* Al1 Mg1 Y1 (P6₃/mmc), (101̄0) facet, 4.4-Å-thick slab: r²SCAN+SOC (remark: doubtful: it includes the strain energy of another functional's geometry) surface energy per unit area 1.4 J/m^2
* Ta1 W5 (C2/m), (100) facet, 19.0-Å-thick slab: HSE12s (remark: doubtful: it includes the strain energy of another functional's geometry) surface energy per unit area 4.6 J/m^2
* FeCo4Ni7 (P-1), (001) surface, 12.0 Å film: SevenNet-0 (machine-learned potential) surface energy per unit area 1.7 J/m^2
* Ca1 Cl2 Cs2 I2 (I4/mmm), (100) facet, 13.5-Å-thick slab: PBEsol+D3(BJ) surface energy per unit area 0.4 J/m^2
* Ag4 Au1 Pd1 (C2/m), (010) facet, 4.1-Å-thick slab: GGA-PBEsol surface energy per unit area 1.3 J/m^2
* Co2 Ni1 W1 (I4̄m2), (100) facet, 3.5-Å-thick slab: GGA-PBEsol surface energy per unit area 3.2 J/m^2
* YRh2Zn2 (P4/mbm), (101) surface, 11.2 Å film: HSE (remark: doubtful: it includes the strain energy of another functional's geometry) surface energy per unit area 1.1 J/m^2
* Ni5 Pd1 (P3̄m1), (101̄0) facet, 8.8-Å-thick slab: r²SCAN+rVV10 surface energy per unit area 2.4 J/m^2